Computed values

[DFT (PBEsol)] orthorhombic Al8AsPS4 in Amm2, #38: energy of formation = -0.37 eV/atom